Computed values

Within harmonic transition-state theory on r²SCAN+rVV10//rev-vdW-DF2, the reaction Ti(CH3)2Cp2* → Ti(cyclo[CCHCHCHCH])(CH3)2(Cp)* + H* on Si-terminated C54-TiSi2(111) precovered with 17.6 Ti per nm² (surface cell area 1.82 nm²) (remark: the same calculation in rev-vdW-DF2 missed its lab check on clean surfaces' barriers; may include the slab's own magnetism; the program warned about an electronic state; the barrier may be too low, as DFT didn't follow the whole path; may be too fast, as any rise to the separated fragments isn't counted) is found to have a log10 of the reaction probability per gas-surface collision at 300 °C of 0.0. Vacancy-trapped nitrogen in Ni (nickel) in Fm$\bar{3}$m (FM order, CN(N–Ni) = 5, incl. E$_f$(vacancy), N$_2$(g) reference) was studied in RPBE (remark: not checked against measurements), where its E$_{sol}$ (no ZPE) equals 2.08 eV and its heat of solution with zero-point correction equals 2.11 eV. Within ωB97M-V/SMD//B3LYP-D4, the aqueous oxidation of the Ge-Si bond of Ge(OSiH3)3-SiH3 (a cluster model of SiGe under its native oxide) by H2O2 (3 further explicit waters, etchant at 1 mol/L, multistep oxidation) (remark: this method missed its lab check) is found to have a ΔE$_{elec}$ of the product complex vs. separated reactants of -484.9 kJ/mol. Within CCSD(T)//ωB97X-D3(BJ), gas-phase C$_2$H$_4$⁺ formation via e⁻ + GaH$_3$(C$_2$H$_4$) → GaH$_3$ + C$_2$H$_4$⁺ + 2e⁻ (remark: not checked against measurements) is found to have a 0 K thermochemical threshold energy of 10.79 eV. the reaction Ir(EtCp)(cod)* → Ir(cyclo[C(CHCH3)CHCHCHCH])(cod)* + H* on Ir(111) precovered with 7.4 O per nm² (1.61 nm² cell, cod: 1,5-cyclooctadiene) was studied in optB88-vdW//rev-vdW-DF2 (remark: the same calculation in rev-vdW-DF2 missed its lab check on clean surfaces' barriers; includes a transfer of charge that depends on the cell, and is probably overstated), where its barrier height from the adsorbed reactant to the transition state equals 1.32 eV. The reaction O-H* + TiCl4 → O-TiCl3* + HCl (first ligand exchange) on β-Ga$_2$O$_3$(010), hydroxylated, terminal OH 5.8 nm⁻², bridging OH 5.8 nm⁻² (1.37 nm² surface cell) was studied in ωB97M-V//r²SCAN+rVV10 (remark: r2SCAN+rVV10 missed its lab check on barriers; other bonds change too), where its activation barrier from an intermediate equals 0.82 eV, its E$_{TS}$ relative to separated reactants equals -1.44 eV, its reverse barrier height with respect to an intermediate equals 0.75 eV and its effective energy barrier including the desorption step (largest climb from any state to any later state) equals 1.11 eV. An O atom (neighbours Zn at 2.05 Å (which has 5 O), In at 2.18 Å (5 O), In at 2.21 Å (6 O), In at 2.31 Å (6 O)) in low-density non-crystalline InGaZnO$_4$ (mass density 4.75 g/cm³) (lower-energy rearrangement of defect-free quenched sample 1, with a broadening of 1 eV, photon energies calibrated to the peak measured for ZnO) was studied in r²SCAN with a full core hole (remark: such values missed their lab check; a learned potential made the glass), where its O K-edge absorption threshold (taken at a cross-section of 0.25 Mb) equals 531.39 eV, its absorption-weighted mean photon energy ⟨E⟩ at the O K edge from 528 to 548 eV equals 538.13 eV, its O K-edge XANES peak energy (peak 1 of 2) equals 533.3 eV and its O K-edge absorption peak energy (2nd of 2 peaks) equals 539.0 eV. the gas-phase dissociation Cu(acac)(OH2)⁻ (in loosely held pieces) → Cu(acac)⁻ + H2O (acac: acetylacetonato) was studied in ωB97M-V//ωB97X-D3(BJ) (remark: not checked against measurements), where its 0 K dissociation energy equals 0.48 eV.